Calculated properties

r²SCAN+rVV10 run on MFM capacitor of wurtzite-structure Al0.67Sc0.33N (0001) on W(110) and under Al(111), with the electrodes shorted, 8 cation planes thick, ordered alloy with zigzag chains of the rarer cation, bcc W and fcc Al strained to fit the film, abrupt single-domain model, polarized away from the top interface, at the interface that the polarization points toward (remark: not checked against measurements; an electrode reconstructed) finished: vertical distance between the outermost film cations and the electrode's surface plane = 2.60 Å, rumpling of the electrode's first atomic plane = 0.35 Å, Q_Bader/A of the electrode's nearer half = -3.85 e/nm², mean N Bader charge (outermost N sites of the film) = -2.21 e, largest outward offset of the film's N from its terminal cation layer = -0.35 Å
r²SCAN+rVV10 run on tetragonal-phase (P4mm) KNbO3(001) with SrO-terminated SrNbO3(001) top and bottom contacts shorted together, 17 cation planes thick, ending in NbO2, cubic perovskite SrNbO3 strained to fit the film, started as one domain, polarity named as it started, at the interface that the polarization points away from (remark: not checked against measurements; the film split into two opposed domains, so its polarization and field are only means) finished: vertical distance between the outermost film cations and the electrode's surface plane = 2.09 Å, rumpling of the electrode's first atomic plane = 0.16 Å, Q_Bader/A of the electrode's nearer half = 1.98 e/nm², mean O Bader charge (outermost O sites of the film) = -1.31 e, largest outward offset of the film's O from its terminal cation layer = 0.26 Å
r²SCAN+rVV10 run on shorted MIM structure with VN(001) plates and a (001)-oriented P4mm PbZr0.5Ti0.5O3 insulator, 17 cation planes thick, ending in (Zr,Ti)O2, ordered alloy, rock-salt VN strained to fit the film, abrupt single-domain model, at the interface that the polarization points away from (remark: not checked against measurements) finished: vertical distance between the outermost film cations and the electrode's surface plane = 2.38 Å, rumpling of the electrode's first atomic plane = 0.24 Å, Q_Bader/A of the electrode's nearer half = 2.36 e/nm², mean O Bader charge (outermost O sites of the film) = -1.25 e, largest outward offset of the film's O from its terminal cation layer = 0.38 Å
r²SCAN+rVV10 run on shorted Hf0.5Zr0.5O2-based FeCAP (Pca21 phase, (111) orientation) with Ir(111) electrodes, 6 cation planes thick, ordered alloy, fcc Ir strained to fit the film, abrupt single-domain model, polarization counted from cubic fluorite, with 1/2 H added for each outermost cation at its top interface, polarized away from the top interface, at the interface that the polarization points away from (remark: not checked against measurements) finished: vertical distance between the outermost film cations and the electrode's surface plane = 3.11 Å, rumpling of the electrode's first atomic plane = 0.12 Å, Q_Bader/A of the electrode's nearer half = 1.41 e/nm², mean H Bader charge (outermost H sites of the film) = -0.19 e, mean O Bader charge (outermost O sites of the film) = -1.22 e, largest outward offset of the film's H from its terminal cation layer = 1.66 Å
r²SCAN+rVV10 run on shorted Hf0.5Zr0.5O2-based FeCAP (Pca21 phase, (001) orientation) with Ni(001) electrodes, 6 cation planes, ordered alloy film, fcc Ni strained in-plane to the film, monodomain with abrupt interfaces, P from cubic fluorite, interface where P ends (points into the electrode) (remark: not checked against measurements) finished: vertical distance between the outermost film cations and the electrode's surface plane = 2.28 Å, rumpling of the electrode's first atomic plane = 0.48 Å, Q_Bader/A of the electrode's nearer half = -1.26 e/nm², mean magnetic moment in the electrode's first plane = 0.63 μB, mean O Bader charge (outermost O sites of the film) = -1.26 e, largest outward offset of the film's O from its terminal cation layer = 0.56 Å
r²SCAN+rVV10 run on ferroelectric o-phase (Pca21) Hf0.5Zr0.5O2 (001) layer between two grounded N-terminated TiN (111) contacts, 8 cation planes thick, ordered alloy, rock-salt TiN strained to fit the film, abrupt single-domain model, polarization counted from cubic fluorite, with 1/2 O removed for each outermost cation at its top interface, polarized away from the top interface, at the interface that the polarization points away from (remark: not checked against measurements) finished: vertical distance between the outermost film cations and the electrode's surface plane = 2.10 Å, rumpling of the electrode's first atomic plane = 0.23 Å, Q_Bader/A of the electrode's nearer half = -2.89 e/nm², mean O Bader charge (outermost O sites of the film) = -1.06 e, largest outward offset of the film's O from its terminal cation layer = 1.09 Å
r²SCAN+rVV10 run on orthorhombic (Pca2_1) Hf0.5Zr0.5O2(001) ferroelectric capacitor with Mo(110) electrodes at zero bias, 8 cation planes thick, ordered alloy, bcc Mo strained to fit the film, abrupt single-domain model, polarization counted from cubic fluorite, with Hf in place of all the outermost cations at its top interface, polarized toward the top interface, at the interface that the polarization points away from (remark: not checked against measurements) finished: vertical distance between the outermost film cations and the electrode's surface plane = 2.79 Å, rumpling of the electrode's first atomic plane = 0.27 Å, Q_Bader/A of the electrode's nearer half = 3.07 e/nm², mean O Bader charge (outermost O sites of the film) = -1.24 e, largest outward offset of the film's O from its terminal cation layer = 1.48 Å
r²SCAN+rVV10 run on orthorhombic (Pca2_1) HfO2(001) ferroelectric capacitor with Cr(110) electrodes at zero bias, 8 cation planes thick, bcc Cr strained to fit the film, abrupt single-domain model, polarization counted from cubic fluorite, at the interface that the polarization points toward (remark: not checked against measurements; the electrode is strained by up to 5.4%) finished: vertical distance between the outermost film cations and the electrode's surface plane = 2.39 Å, rumpling of the electrode's first atomic plane = 0.33 Å, Q_Bader/A of the electrode's nearer half = 1.00 e/nm², mean O Bader charge (outermost O sites of the film) = -1.31 e, largest outward offset of the film's O from its terminal cation layer = 0.91 Å